## tetragonal BaEu₃H₄Cl₄ in I4mm, #107
r²SCAN results
longitudinal speed of sound in a polycrystal: 3.805 km/s
transverse speed of sound in a polycrystal: 2.187 km/s
elastic Debye temperature: 267.0 K

## NaCl-type strontium sulfide
rev-vdW-DF2 results
longitudinal speed of sound in a polycrystal: 5.235 km/s
transverse speed of sound in a polycrystal: 3.130 km/s
elastic Debye temperature: 341.2 K

## Cs2OsCl6 in Fm-3m
MACE-MPA-0 (machine-learned potential) results
longitudinal speed of sound in a polycrystal: 1.887 km/s
transverse speed of sound in a polycrystal: 1.059 km/s
elastic Debye temperature: 109.0 K

## normal spinel magnesium orthostannate
MACE-MPA-0 (machine-learned potential) results
longitudinal speed of sound in a polycrystal: 7.103 km/s
transverse speed of sound in a polycrystal: 3.789 km/s
elastic Debye temperature: 556.3 K
measured: longitudinal speed of sound = 6.83 km/s (spinel, polycrystal), transverse speed of sound = 3.91 km/s (spinel, polycrystal)

## rhombohedral BeZn₃Te₃S in R3m, #160
PBEsol results
longitudinal speed of sound in a polycrystal: 4.242 km/s
transverse speed of sound in a polycrystal: 2.324 km/s
elastic Debye temperature: 267.0 K

## rhombohedral Lu₈O₈H₅F₃ in R3m, #160
PBEsol results
longitudinal speed of sound in a polycrystal: 4.857 km/s
transverse speed of sound in a polycrystal: 2.586 km/s
elastic Debye temperature: 377.2 K

## Zr6In2N in Fm-3m
PET-OMAD-S (machine-learned potential) results
longitudinal speed of sound in a polycrystal: 4.770 km/s
transverse speed of sound in a polycrystal: 2.367 km/s
elastic Debye temperature: 293.6 K

## monoclinic La₂In₂Zn₂TeSe₅ in Pm, #6
PBEsol results
longitudinal speed of sound in a polycrystal: 2.889 km/s
transverse speed of sound in a polycrystal: 1.685 km/s
elastic Debye temperature: 179.8 K

## monoclinic La₄Pd₄ZnSn₃ in Pm, #6
PBEsol results
longitudinal speed of sound in a polycrystal: 3.745 km/s
transverse speed of sound in a polycrystal: 1.730 km/s
elastic Debye temperature: 204.2 K

## cubic Ir₆Al₂B in Fm-3m, #225
PET-OMAD-S (machine-learned potential) results
longitudinal speed of sound in a polycrystal: 4.985 km/s
transverse speed of sound in a polycrystal: 2.514 km/s
elastic Debye temperature: 353.2 K

## V6AlFeN2 in Amm2
r²SCAN results
longitudinal speed of sound in a polycrystal: 7.456 km/s
transverse speed of sound in a polycrystal: 3.719 km/s
elastic Debye temperature: 552.2 K

## orthorhombic Hf₃Ta₄TiSi₄ in Amm2, #38
PBEsol results
longitudinal speed of sound in a polycrystal: 5.426 km/s
transverse speed of sound in a polycrystal: 3.242 km/s
elastic Debye temperature: 419.7 K

## cubic Sc₂CoGa in Fm-3m, #225
MACE-MPA-0 (machine-learned potential) results
remark: not the ground state
longitudinal speed of sound in a polycrystal: 5.442 km/s
transverse speed of sound in a polycrystal: 3.003 km/s
elastic Debye temperature: 388.1 K

## orthorhombic RuNi₅ in Pmmn, #59
PBEsol results
longitudinal speed of sound in a polycrystal: 6.146 km/s
transverse speed of sound in a polycrystal: 3.277 km/s
elastic Debye temperature: 491.3 K

## aluminum antimonide
PET-MAD-S 1.6 (machine-learned potential) results
longitudinal speed of sound in a polycrystal: 4.523 km/s
transverse speed of sound in a polycrystal: 2.497 km/s
elastic Debye temperature: 267.9 K
measured: longitudinal speed of sound = 4.91 km/s, transverse speed of sound = 2.84 km/s, Debye temperature = 292 K

## Y2ScAg3S6 in P31m
PBEsol results
longitudinal speed of sound in a polycrystal: 4.605 km/s
transverse speed of sound in a polycrystal: 2.040 km/s
elastic Debye temperature: 246.3 K